| formula | case | theory | remark | result |
|---|---|---|---|---|
| amorphous InGaZnO4 | In atom (bonded to 5 O; 3.36 Å from the defect) at interstitial H (charge +1; as a hydroxyl; nearest metals Ga at 2.3 Å, Zn at 2.5 Å, Zn at 2.5 Å, In at 2.6 Å and Zn at 2.7 Å) | r2SCAN | not checked against measurements; a learned potential made the glass; without the cell's charged background, about 0.2 eV higher per unit of positive charge; with the core hole its sign may differ | initial-state In 1s binding energy relative to the average for indium in the defect-free film 0.30 eV; initial-state chemical shift of the In 1s XPS binding energy from the same atom's defect-free value 0.23 eV |
| bare (110) face of tungsten | (cyclopentadienyl)trimethoxohafnium adsorbed on a full inhibitor layer of acetic acid (bound by AcOH → C2H3O2* + ½ H2; 7.4 per nm²), less one molecule per cell,, 1.48 nm² cell | optB88-vdW//r2SCAN+rVV10 | not checked against measurements | molecular ΔE_ads (negative for binding) -0.49 eV |